Computed values

We ran r²SCAN+rVV10 on the reaction O(g) → O(surface) on bare Ir(100) following oxygen adsorption, 6.8 × 10¹⁴ cm⁻² O added (1.18 nm² surface cell) (remark: this method missed its lab check) and found that its coverage-averaged reaction energy, 0 → this coverage is -5.04 eV.
We ran r²SCAN+rVV10 on the band of the O-H stretch of weakly hydrogen-bonded OH bonded to Si (the lower in wavenumber of 2 such; one mode per cell) at the reacting site before the step O-H* + RuCp2 → O-Ru(C5H5)* + CpH on α-cristobalite SiO2(101) with 4.9 single silanols per nm² (1.6 nm² cell) (remark: not checked against measurements) and found that its IR intensity per cell from the dynamic dipole normal to the surface is 18 km/mol.
When the reaction O-H* + SiH(NMe2)3 → O-SiH(NMe2)2* + HNMe2 (first ligand exchange) on hydroxylated HfO2(-111) (monoclinic) with 2.3 terminal OH, 2.3 bridging OH and 2.3 H2O per square nanometre (1.31 nm² surface cell) is calculated with r²SCAN+rVV10 (remark: not checked against measurements), the adsorption energy prior to reaction, negative for binding is -0.91 eV, the reaction energy from separated reactants to separated products is -1.01 eV, the energy of the separated products relative to the separated reactants, at the best site found is -1.42 eV, the reaction energy from separated reactants to adsorbed products, before desorption is -1.59 eV and the desorption energy E_des (gaseous product) is 0.58 eV.
We ran DFT (r2SCAN) on an H atom (of a hydroxyl; nearest O at 0.978 and 2.08 Å; its O has Ga at 1.88 Å (which has 4 O), In at 2.22 Å (5 O)) at interstitial H (charge +1; as a hydroxyl; nearest metals Ga at 2.3 Å, Zn at 2.5 Å, In at 2.6 Å, Ga at 3.0 Å and In at 3.2 Å) in In-Ga-Zn oxide (amorphous, 2:3:1 metal atomic ratio) (remark: such values missed their lab check, which had only other elements; a learned potential made the glass) and found that its C_Q (e²qQ/h) of ²H is 0.259 MHz and its quadrupolar asymmetry parameter ηQ is 0.11.
We ran optB88-vdW//rev-vdW-DF2 on the surface reaction SiClCH2CHCH2_ads → SiCH2CHCH2_ads + Cl_ads on NiSi(010) terminated by both Ni and Si atoms (axis convention b < a < c) (remark: not checked against measurements) and found that its reaction energy at infinite separation of the adsorbed species is 0.11 eV.
We ran PBE0-D3(BJ)/SMD//B3LYP-D4 with no outer waters on the aqueous conversion of [Mo(C2H4NO2)(OH)3(H2O)] (distorted octahedral, triplet, ligand bound by 1 amine N and 1 carboxyl O) to [MoO(C2H4NO2)(OH)(H2O)] (trigonal bipyramidal, singlet, ligand bound by 1 amine N and 1 carboxyl O) (balanced by liquid water; ligand, in any protonation state: glycinate) (remark: not checked against measurements) and found that its standard Gibbs energy change at 25 °C is 17.1 kJ mol⁻¹.
We ran rev-vdW-DF2 on NiCp(NO) adsorbed on Si-terminated NiSi2(111) precovered with 15.6 Si per nm² (1.15 nm² cell) (remark: this method missed its lab check on clean surfaces; the surface itself rearranges) and found that its adsorption energy ΔE_ads (exothermic negative) is -1.40 eV and its change in adsorption energy relative to the clean surface (positive = weaker binding) is 0.14 eV.
When the V_O-W_Hf associate in ZrHfO4 (space group Pc, monoclinic) (polar orthorhombic phase, Hf and Zr in alternate (001) planes, charge +3, spin 1/2, on the O site with 2 Hf and 2 Zr at a mean 2.19 Å, about C1 symmetry, nucleus: O with 1 W at 1.81 Å, 1 Hf at 2.38 Å and 1 Zr at 2.40 Å, 1.81 Å from the atom with the most spin) is calculated with hybrid DFT (HSE06) (remark: the sign means little, as η is near 1), the ¹⁷O quadrupole coupling constant is -0.97 MHz and the electric field gradient asymmetry parameter is 1.
We ran rev-vdW-DF2 on r²SCAN+rVV10 geometries on one In adatom on freestanding monolayer h-BN with a single V_B, in-plane lattice expanded by 6% biaxially (remark: the same calculation in r2SCAN+rVV10 missed its lab check) and found that its E_sheet + E_free atom − E_sheet+atom at the most stable site is 6.91 eV, its energy at the penetration transition state, referenced to the free atom is -6.90 eV, its ΔE_min (ref. adatom on pristine sheet) is -6.55 eV and its energy relative to an adatom on the pristine sheet at the transition state for passing through is -6.54 eV.
We ran PBE0-D3(BJ)//ωB97X-D3(BJ) on the product complex of the gas-phase ligand exchange AlF3 + BBr3 → AlBrF2 + BBr2F (singlet) (remark: not checked against measurements) and found that its ΔH_298 with respect to the isolated reactants is -125.4 kJ mol⁻¹.
We ran rev-vdW-DF2 on MoCl5* → MoCl4* + Cl* on Mo(110) precovered with 5.3 CO/nm² (surface cell area 1.12 nm²) and found that its Mo-Cl bond length in the transition state (breaking bond) is 2.82 Å, its ν_imag of the transition state (magnitude, slab frozen) is 9 cm^-1, its net atomic Bader charges summed over the adsorbate in the transition state is -1.54 e and its change in forward activation energy on including zero-point energy is 0.00 eV.
We ran BEEF-vdW + harmonic transition-state theory on rescaled rev-vdW-DF2 geometries and vibrations on boron ingress at the Al/Ru-terminated (110) face of RuAl (1.3 B/nm², most stable site at depth ≤ 2.15 Å → most stable site at 2.15–4.3 Å depth) (remark: not checked against measurements) and found that its common logarithm of the first-order rate constant (s⁻¹) at 200 °C is -0.9, its common logarithm of the first-order rate constant (s⁻¹) at 300 °C is 1.5 and its common logarithm of the first-order rate constant (s⁻¹) at 400 °C is 3.2.
We ran harmonic transition-state theory on rev-vdW-DF2 on the reaction N2H4* → 2 NH2* on Ru(10-15) precovered with 1.2 dmpd per nm² (1.69 nm² cell, dmpd: 2,4-dimethylpentadienyl) (remark: this method missed its lab check on clean surfaces' barriers) and found that its log10 of the forward rate constant in s⁻¹ at 200 °C is 10.3, its log10 of the forward rate constant in s⁻¹ at 300 °C is 10.9, its log10 of the forward rate constant in s⁻¹ at 400 °C is 11.3 and its log10(k_rev/s⁻¹) at 300 °C, per site at unit coverages is -11.6.
When the pre-reaction complex of the gas-phase protolysis HfCl4 + (CH3)2NNH2 → Hf(CH3N(CH3)NH)Cl3 + HCl (singlet state) is calculated with ωB97X-D3(BJ), the Hf-Cl bond length (bond that breaks during the reaction) is 2.41 Å, the Mayer bond order of the reaction's scissile Hf–Cl bond is 0.92, the H-N bond length (bond that breaks during the reaction) is 1.01 Å, the Mayer bond order of the reaction's scissile H–N bond is 0.94, the Hf–N separation for the bond created by the reaction is 2.36 Å and the Mayer bond order (MBO) of the Hf–N bond created during the reaction is 0.70.
When an O atom (bonded to S) of intact adsorbed MeSO3H on bare Cu(111) (coverage 1.14 per nm²) is calculated with RPBE ΔSCF on r²SCAN+rVV10 geometries (remark: not checked against measurements), the core-level O 1s binding-energy shift (relative to O bonded to S in gaseous MeSO3H, 1.43 Å from its heavy neighbour, after adding the adsorbate-free surface's work function) is -1.53 eV.
We ran hybrid DFT (HSE06) on Cu on Si's site in zinc-blende SiGe (space group F-43m) (an ordered alloy, net spin 0 μB at charge -1 and 1 μB at charge -2) (remark: the spin is unsure; such energies were too low in their lab check) and found that its Eem for electron capture at q = -1 (vertical, if radiative) is 0.30 eV, its vertical photoionization energy for electron emission from charge state -2 is 0.47 eV, its vertical optical emission energy, defect to valence band, charge -2 before capture is 0.62 eV and its vertical photoionization energy for hole emission from charge state -1 is 0.79 eV.
We ran optB88-vdW//rev-vdW-DF2 on SiHCl2 on Co/Si-terminated CoSi(100) with 4.3 preadsorbed PF3 per nm² (surface cell area 1.17 nm²) (remark: the same calculation in rev-vdW-DF2 missed its lab check on clean surfaces) and found that its formation energy relative to HCl(g), SiH4(g) and H2(g) is -2.48 eV and its change in adsorption energy relative to the clean surface (positive = weaker binding) is 0.51 eV.
We ran r²SCAN+rVV10 on one N2 molecule in a-Zr2Al2O7 (at one cell's bottleneck, in a ring of 3 Al, 2 Zr and 5 O atoms, centred 1.45 Å from the nearest atom of the undisturbed glass, closest contact N to O 2.20 Å, at the transition state) (remark: a learned potential made the glass; bonds of the glass change; for the intact gas, which may also react with the glass; a lower path may be missing) and found that its net Bader charge on the molecule is -0.27 e, its bond length of the molecule is 1.128 Å, its maximum displacement d_max of any glass atom is 1.54 Å and its glass strain energy is 3.13 eV.
We ran rev-vdW-DF2//r²SCAN+rVV10 on the ligand transfer Cl* + Htfac → tfac* + HCl (tfac = trifluoroacetylacetonate), which hands tfac to a top Cu atom (originally bonded to 3 Cl) on (110)-oriented CuCl surface (1.60 nm² surface cell) (remark: r2SCAN+rVV10 missed its lab check on barriers; includes a rearrangement after desorption; no saddle was found; the whole slab distorted, so it may not be the real surface) and found that its overall barrier height with desorption, max(Ej − Ei) for state j after state i is 1.89 eV.
When a P vacancy near the Al2O3/In-terminated InP(001) interface (1.9 Å into the InP from interface 2, the lower cation-terminated (001) face of InP against Al2O3, at a site bonded to 4 In, Fermi level at the VBM of InP, against black P) is calculated with DFT (r2SCAN) (remark: one site in one model; not checked against measurements), the ΔEf, charge state -1 is 3.46 eV, the ΔEf, charge state -2 is 4.89 eV and the ΔEf, charge state -3 is 6.36 eV.
We ran ωB97M-V//ωB97X-D3(BJ) on the gas-phase dissociative electron attachment e⁻ + MnCp(CO)(OH2) → Mn(CO)(OH2) + Cp⁻ (remark: not checked against measurements; a ground state's spin is unsure; spin-contaminated) and found that its thermochemical onset at 0 K is 1.57 eV.
When an ordered monolayer of the alkyne C8H6 (R-C≡CH → RCC* + ½ H2, R = phenyl) on bare Ta(110) (3.72 molecules per nm², 2 per cell) is calculated with rev-vdW-DF2 (remark: this kind of calculation missed its lab check; such changes were mostly too negative), the work function change upon coating is -0.83 eV.
When antiferroelectric orthorhombic (Pbca) Hf0.5Zr0.5O2 doped with carbon at 1.56% of the anion sites and compensated by vacancies at 1.56% of the oxygen sites (zero stress, one Hf16Zr16CO62 special quasirandom structure (SQS)) is calculated with DFT (r2SCAN) (remark: not checked against measurements), the E − E_Pca2_1 is -9.3 meV per formula unit.
We ran RPBE on a cluster of 2 palladium atoms on the bare (001) face of C54 TiSi2 (best structure found, including reacted configurations) (remark: the same calculation in r2SCAN+rVV10 missed its lab check; may include a change of the surface itself; it reacts with the surface, and a lower structure may well be missing; this method wrongly makes the bulk metal magnetic; the thin slab distorts; the surface is metastable, as it has a lower form) and found that its formation energy per atom with respect to bulk metal is -0.82 eV.
When zinc blende ZnO with Si on 2.08% of the cation sites and compensating vacancies on 2.08% of the cation sites (stress-free, one quasi-random Zn46SiO48 cell) is calculated with HSE06 on r²SCAN+rVV10 geometries (remark: this method missed its lab check), the calculated VBM–CBM gap (counting any defect levels) is 2.28 eV.
When O3 adsorbed on bare ZrN(100) (coverage 0.73 per nm², intact) is calculated with rev-vdW-DF2 (remark: the same calculation in r2SCAN+rVV10 missed its lab check; the program warned about an electronic state; at best metastable, as a reacted form is lower in r2SCAN+rVV10), the adsorbate binding energy Eb (more negative = stronger binding) is -5.27 eV.
When an O atom (bonded to 1 Ga and 2 Zn at 1.85 to 1.93 Å) in amorphous In-Ga-Zn oxide (In:Ga:Zn = 1:1:4) (defect-free, quenched sample 5) is calculated with DFT (r2SCAN) (remark: such values missed their lab check; a learned potential made the glass), the oxygen-17 quadrupolar coupling C_Q is 4.18 MHz and the quadrupolar asymmetry parameter ηQ is 0.68.
We ran hybrid DFT (HSE06) on the V_O-As_Ge associate in argutite (GeO2) (charge 0, spin 1/2, about Cs symmetry, nucleus: As with 5 O at 1.90 to 2.00 Å, part of the defect, 2.79 Å from the atom with the most spin) (remark: this charge is never the stable one) and found that its ⁷⁵As NQCC is -113 MHz, its electric field gradient asymmetry parameter is 0.38, its spin density integrated over the atom's Voronoi cell is 0.079 electrons, its integrated s spin density inside the atomic PAW sphere is 0.089 electrons and its p contribution to the site's PAW-sphere spin magnetisation is -0.009 electrons.
We ran DFT (PBEsol) on a periodically ordered alloy containing 1 Ir_W per 16 W lattice sites in W (space group Im-3m, cubic) (neutral W15Ir supercell, space group Pm-3m, uniaxial tension along [100], transverse stresses relaxed) (remark: not checked against measurements; earlier instabilities weren't tested) and found that its ideal tensile strength σ_ideal at the first Cauchy stress maximum is 23.1 GPa, its critical engineering strain εc at peak tensile stress is 11.4 % and its ideal tensile strength change (σ_alloy − σ_host)/σ_host is -22.7 %.
We ran transition-state theory on HSE06//r²SCAN+rVV10 with r²SCAN+rVV10's prefactor on a single Mg atom adsorbed on monolayer 1T-HfS2 (remark: the same calculation in r2SCAN+rVV10 missed its lab check on barriers; the program warned about an electronic state; may depend on the cell and k-mesh) and found that its hop frequency per pathway in the easiest direction at 25 °C is 8.1e+07 s⁻¹, its hop frequency per pathway in the easiest direction at 100 °C is 9.2e+08 s⁻¹, its hop frequency per pathway in the easiest direction at 250 °C is 1.5e+10 s⁻¹ and its hop frequency per pathway in the easiest direction at 400 °C is 6.9e+10 s⁻¹.
We ran DLPNO-CCSD(T)/CBS//B3LYP-D4 plus ωB97M-V/SMD solvation on the aqueous cleavage of the Si-N bond of SiF3-NHBH2 (a cluster model of SiBN) by OH⁻ (3 further explicit waters, etchant at 1 mol/L, an alternative to the lowest path found, associative path) (remark: this method missed its lab check; ωB97M-V's Si-N barriers are far below those from measured etch rates) and found that its ΔG‡ at 25 °C (maximum rise in G from the reactants or any prior minimum) is 100.4 kJ mol⁻¹.
We ran rev-vdW-DF2 on *PH3 → *PH2 + *H over Rh(100) (remark: not checked against measurements) and found that its reaction energy at infinite separation of the adsorbed species is -0.91 eV.